Computed values

When a Ti dopant on a Zr site in ZrNbCu2Si4 (space group P4mm) (1 of 4 replaced) is calculated with WC, the density of states within about 0.4 eV of the Fermi level is 0.229 states/eV per atom.